Simulation summary

monoclinic sodium carbonate
functional: DFT (PBE)
min. optical phonon freq. at Γ (imag. as negative): -81.79 cm-1
⟨ε∞⟩: 2.325
n∞ (orientational average): 1.525
lab value: refractive index 1.535 (powder)